crystal; symmetry; case; method; remark; result
near-interface oxygen vacancy in a-Al2O3/a-InGaZnO4; -; site in the amorphous Al2O3 film, 5.1 Å off interface 1, CN = 4 (Al); HSE06; "one site in one model; one charge is only metastable; this method missed its lab check"; "transition level above valence band of amorphous InGaZnO4 (+1/0) 3.32 eV; transition level below conduction band of amorphous InGaZnO4 (+1/0) -0.70 eV; transition level above valence band of amorphous Al2O3 (+1/0) 3.11 eV; transition level below conduction band of amorphous Al2O3 (+1/0) 2.32 eV"
palladium–xenon neutral-atom pair in isolation; -; lowest-energy state found, with respect to the isolated atoms; scalar-relativistic r²SCAN; not checked against measurements; "interaction energy (0.8 Å apart) 692.7 eV; interaction energy (0.9 Å apart) 442.1 eV; interaction energy (1 Å apart) 280.7 eV; interaction energy (1.1 Å apart) 177.6 eV; interaction energy (1.2 Å apart) 112.8 eV; interaction energy (1.3 Å apart) 72.02 eV"
CH3N* dissociation into CH3* and N* on the Si-terminated C49-TiSi2(021) surface (a < c < b); -; -; rev-vdW-DF2; this method missed its lab check; activation barrier from the adsorbed reactant 1.84 eV
an isolated pair of neutral Ir and Tl atoms; -; lowest electronic state found, head-on collision, by centre-of-mass energy; scalar-relativistic PBE0; not checked against measurements; "distance of closest approach (at 300 eV) 1.041 Å; distance of closest approach (at 1000 eV) 0.792 Å; distance of closest approach (at 3000 eV) 0.596 Å"
TaH⁺ + F + 2e⁻ channel in electron ionization of gaseous TaHF; -; -; ωB97M-V//ωB97X-D3(BJ); "not checked against measurements; a ground state's spin is unsure"; thermochemical threshold energy at 0 K 13.59 eV
amorphous Ga-Zn mixed oxide with a molar Ga-to-Zn ratio of 2:1; -; "O atom (neighbours Zn at 1.88 Å (which has 4 O), Zn at 1.91 Å (4 O), Zn at 1.95 Å (5 O); 2.32 Å from the defect) at an O vacancy (charge 0; the missing O was bonded to 2 Ga and 2 Zn; nearest metals Ga at 1.4 Å, Ga at 1.6 Å, Zn at 2.1 Å, Zn at 2.6 Å and Ga at 3.4 Å)"; r²SCAN ΔSCF; "not checked against measurements; a learned potential made the glass"; core-level O 1s binding-energy shift (relative to its element's mean in the defect-free film) -1.33 eV
β-Si3N4(0001) with surface group densities of 6.0 nm⁻² (OH) and 6.0 nm⁻² (NH); -; reaction N-H* + hexyne → N-(hexyne·H)* (hexyne = 3-hexyne), 1.50 nm² surface unit cell, gas-phase pressure of 10 Pa; transition-state theory on ωB97M-V//r²SCAN+rVV10; "r2SCAN+rVV10 missed its lab check on sticking probabilities; a higher saddle may lie on the way; an unconfirmed saddle; the slab has a lower form; with estimated vibrations"; "log10 of the net rate per site in s⁻¹, ignoring competing reactions (150 °C) -39.6; log10 of the net rate per site in s⁻¹, ignoring competing reactions (250 °C) -32.1; log10 of the net rate per site in s⁻¹, ignoring competing reactions (350 °C) -26.9; log10 of the net rate per site in s⁻¹, ignoring competing reactions (450 °C) -23.2"
Cl substituting for Ru at the Σ3 (112)[1-10] symmetric tilt grain boundary in CsCl-type RuAl; -; 1.15 solute atoms per nm²; r²SCAN; not checked against measurements; segregation energy from the same sort of site in bulk RuAl (negative if bound) (most stable site) -0.88 eV
amorphous Al2O3 film surface with an areal OH density of 7.2/nm²; -; "reaction O-H* + MoOCl4 → O-MoOCl3* + HCl at a full inhibitor layer of bis(dimethylamino)dimethylsilane (bound by SiMe2(NMe2)2 + H* → SiC4H12N* + C2H7N; 1.8 per nm²), less one molecule per cell,, in-plane cell area 1.11 nm²"; r²SCAN+rVV10; "not checked against measurements; one patch of a glass that a learned potential made; the slab has a lower form"; "transition-state energy (relative to the separated reactants) -0.95 eV; activation barrier (from the adsorbed state) 0.10 eV; shift of the transition-state energy by the inhibitor (inhibited less uninhibited surface, each at its best site) 0.32 eV"
gas-phase dissociative electron attachment e⁻ + GeCl4(NMe3) → GeCl3(NMe3)⁻ (as loosely held pieces) + Cl; -; -; ωB97M-V//ωB97X-D3(BJ); not checked against measurements; thermochemical threshold energy at 0 K -0.08 eV
bare Ru(0001) surface; -; N atom (bonded to H, and to 3 Ru of the surface) of intact adsorbed NH, coverage 0.99 × 10¹⁴ cm⁻²; r²SCAN on r²SCAN+rVV10 geometries; -; "Bader charge of N (ground state) -1.10 e; Bader charge of N (with the core hole, counting its charge) -1.15 e; adsorbate's gain of Bader electrons with the core hole (which overstates the charge transfer) 0.85"
an isolated pair of neutral Cl and Rb atoms; -; lowest electronic state found, classical scattering by the repulsive part of the potential, by centre-of-mass energy; scalar-relativistic MP2; not checked against measurements; "momentum-transfer cross section (at 100 eV) 4.24 Å²; momentum-transfer cross section (at 300 eV) 2.46 Å²; momentum-transfer cross section (at 1000 eV) 1.16 Å²"
Al(N(CH3)2)(Me-amd) adsorbed on Al/Co-terminated CoAl(110); -; Me-amd: N,N'-dimethylacetamidinate; rev-vdW-DF2; -; "net Bader charge on the adsorbate 0.45 e; work function change on adsorption (one adsorbate per 1.6 nm²) -1.08 eV; highest harmonic wavenumber of the adsorbate 3055 cm-1"
a-In–Ga–Zn–O with cation ratio In:Ga:Zn = 3:1:1; -; 98 O atoms, sample 1, generated by quenching, no defect introduced; r²SCAN; "not checked against measurements; a learned potential made the glass"; "mean initial-state O 1s binding-energy shift (of the 12 bonded to 3 In and 1 Ga, relative to the mean of all) 0.23 eV; mean initial-state O 1s binding-energy shift (of the 11 bonded to 3 In and 1 Zn, relative to the mean of all) -0.05 eV; mean initial-state O 1s binding-energy shift (of the 12 bonded to 4 In, relative to the mean of all) 0.15 eV; mean initial-state O 1s binding-energy shift (of the 6 bonded to 1 In and 2 Ga, relative to the mean of all) -0.11 eV; mean initial-state O 1s binding-energy shift (of the 4 bonded to 1 In, 1 Ga and 1 Zn, relative to the mean of all) -0.40 eV; mean initial-state O 1s binding-energy shift (of the 4 bonded to 1 In, 1 Ga and 2 Zn, relative to the mean of all) 0.13 eV"
HfZrO4; Pc; H_i defect, polar orthorhombic phase, Hf and Zr in alternate (001) planes, charge +1, atom: O with 1 H at 0.98 Å, 2 Hf at 2.16 to 2.26 Å and 1 Zr at 2.35 Å, 1.0 Å from the defect; PBEsol ΔSCF on r²SCAN geometries; such values missed their lab check; "core-level O 1s binding-energy shift (relative to the same site in the perfect crystal) 2.36 eV; core-level O 1s binding-energy shift (relative to the mean over O's sites in the perfect crystal) 2.13 eV"
H in-diffusion at Si-terminated tetragonal WSi2(112); -; H areal density 1.2 nm⁻², from the energetically preferred site in the top 2.15 Å to that 2.15–4.3 Å below the surface; RPBE on rescaled rev-vdW-DF2 geometries; not checked against measurements; overall barrier (without zero-point energy) 0.38 eV